We ran r2SCAN on the (103) face of TbMn₂Ge₂ (I4/mmm, no. 139) and found that its surface energy is 1.04 J/m².
When the (210) face of Ba₂AuScO₄ (P4/mmm, no. 123) is calculated with r2SCAN, the surface energy is 0.97 J/m².
We ran r2SCAN+rVV10 on the (101) face of CsSH (I4/m, no. 87) and found that its surface energy is 0.26 J/m².
When the (010) face of Cd₂ZnSe₃ (Imm2, no. 44) is calculated with r2SCAN+rVV10, the surface energy is 0.49 J/m².
We ran r2SCAN on the (111) face of Ba₄CaPdSi₈B₄O₂₈ (Fmm2, no. 42) (remark: perhaps lowered by a distortion) and found that its surface energy is 1.25 J/m².
We ran r2SCAN on the (010) face of Ac₄AsTe₃ (Cmmm, no. 65) and found that its surface energy is 0.51 J/m².
When the (111) surface of NaPbBi2 (Cmm2) is calculated with r2SCAN, the surface energy is 0.30 J/m².
We ran r2SCAN on the (011̄1) face of Cu₂Cd₂In (P3̄m1, no. 164) and found that its surface energy is 0.81 J/m².
We ran r2SCAN on the (101̄1) face of Dy₂Cu₁₂Ga₅ (R3̄m, no. 166) and found that its surface energy is 1.34 J/m².
When the (001) face of Rb₂Pd₃S₄ (Fddd, no. 70) is calculated with r2SCAN, the surface energy is 0.10 J/m².
When the (211) face of Fe₃Ni₁₂Ge (Im3̄m, no. 229) is calculated with r2SCAN, the surface energy is 2.45 J/m².
We ran r2SCAN on the (311) face of Lu₂CdS₄ (Fd3̄m, no. 227) and found that its surface energy is 0.79 J/m².
We ran r2SCAN on the (110) surface of sulvanite-type Cu3TaS4 (P-43m) and found that its surface energy is 0.65 J/m².
When the (101̄0) face of TiAs (P6₃/mmc, no. 194) is calculated with r2SCAN, the surface energy is 1.16 J/m².
When the (110) face of Na₂CdGeS₄ (Pmn2₁, no. 31) is calculated with r2SCAN, the surface energy is 0.25 J/m².
When the (101) face of ScRhGe (Pnma, no. 62) is calculated with r2SCAN+rVV10, the surface energy is 1.72 J/m².
When the (103) face of BaNi₂Ge₂ (I4/mmm, no. 139) (no spin) is calculated with r2SCAN, the surface energy is 0.75 J/m².
We ran r2SCAN+rVV10 on the (10-1) surface of Cu2InAlSe2S2 (P1) and found that its surface energy is 0.65 J/m².
When the (110) face of Ba₂PdGe₃ (Fmmm, no. 69) is calculated with r2SCAN, the surface energy is 0.66 J/m².
When the (105) face of Co₂Ni₃ (I4/mmm, no. 139) is calculated with r2SCAN, the surface energy is 2.26 J/m².
When the (321) face of Nb₄WSi₃ (I4/mcm, no. 140) is calculated with r2SCAN, the surface energy is 2.55 J/m².
When the (111) face of Mg₁₆SbS₁₅ (Fmm2, no. 42) is calculated with r2SCAN, the surface energy is 0.59 J/m².
When the (001) surface of Th3GeO8 (I-42m) is calculated with r2SCAN, the surface energy is 1.27 J/m².
We ran r2SCAN+rVV10 on the (010) face of NaPb₃Te₄ (Cmmm, no. 65) and found that its surface energy is 0.32 J/m².